Computed values

Ge7Si (#160), neutral Ge_Si center, 32-atom cell, Si-rich; MACE-MPA-0 (machine-learned potential); ΔEf -0.09 eV
MnB2 (#191), neutral V_Mn center, 24-atom cell, B-rich; DFT-PBE (remark: doubtful: it includes the strain energy of another functional's geometry); ΔEf 0.29 eV
Bi3SbTe6, neutral Te vacancy (site 4 of 6) in a sheet, 20-atom cell, from the pure elements; PBEsol+D3(BJ) (remark: doubtful: it includes the strain energy of another functional's geometry); ΔEf 2.07 eV
tetragonal PbTiO3, neutral V_O center (next to 2 Ti), under +2% of biaxial strain in the (001) plane, 40-atom cell, from the pure elements; DFT-PBE (remark: doubtful: it includes the strain energy of another functional's geometry); ΔEf 4.61 eV
hP12-WB2 (P63/mmc), neutral B vacancy (site 1 of 3), 48-atom cell, B-rich; DFT-r2SCAN; ΔEf 2.58 eV
Mg2AlN2I (#119), neutral V_N center, 30-atom cell, from the pure elements; PET-OMat-S (machine-learned potential); ΔEf 2.82 eV
MoN (P3m1), neutral Mo vacancy, 36-atom cell, N-rich; DFT-PBEsol; ΔEf -1.77 eV
Cs2ScAgCl6 (Fm-3m), neutral Cs vacancy, 30-atom cell, from the pure elements; PET-OMat-S+D3(BJ) (machine-learned potential); ΔEf 5.02 eV
SnGe3S2Se2 (#6), neutral Ge_Se center (site 1 of 3), 32-atom cell, from the pure elements; DFT (LDA) (remark: doubtful: it includes the strain energy of another functional's geometry); ΔEf 2.24 eV
WC-type ZrTe, neutral Te_Zr center, 36-atom cell, Te-rich; DFT-PBEsol; ΔEf 2.11 eV
Ni2CuAl3 (#99), neutral Cu_Al center (next to 8 Al, 1 Cu and 5 Ni), 24-atom cell, from the pure elements; DFT-PBEsol; ΔEf 0.66 eV
graphite (C) (P63/mmc), neutral C vacancy (site 1 of 2), 48-atom cell, from the pure elements; vdW-DF-C09 (remark: doubtful: it includes the strain energy of another functional's geometry); ΔEf 8.05 eV
ScIn3O6 (#146), neutral Sc_i center, 30-atom cell, from the pure elements; PET-OMat-S (machine-learned potential); ΔEf -0.27 eV
Li2AuCd (Fm-3m), neutral Au-on-Li antisite, 32-atom cell, from the pure elements; DFT-r2SCAN; ΔEf 0.19 eV
In5AlAs6 (#156), neutral V_In center (site 5 of 5), 36-atom cell, from the pure elements; DFT (LDA) (remark: doubtful); ΔEf 3.09 eV
MgZn4O5 (Cm), neutral H interstitial, 30-atom cell, from the pure elements; DFT-r2SCAN; ΔEf 1.70 eV